Mn2O5V in C2/c was studied in r2SCAN, where its maximum site-projected spin moment equals 3.840 μB.